- C<sub>11</sub>H<sub>7</sub>Co<sub>2</sub>N<sub>3</sub>O<sub>7</sub> [No. 2]: r2SCAN+rVV10 shifted to the HSE06 gap onset of direct absorption at 1 per μm 3.91 eV, calculated onset above band gap 0.13 eV, onset of direct absorption at 10 per μm 4.85 eV, direct absorption at 589 nm 0.00 per μm, efficiency of an ideal solar cell 0.5 μm thick by direct absorption 0.1 %
- C<sub>34</sub>H<sub>28</sub>O<sub>2</sub> [No. 2]: r2SCAN+rVV10 shifted to the HSE06 gap onset of direct absorption at 1 per μm 3.97 eV, calculated onset above band gap 0.00 eV, onset of direct absorption at 10 per μm 4.67 eV, direct absorption at 589 nm 0.00 per μm, efficiency of an ideal solar cell 0.5 μm thick by direct absorption 0.0 %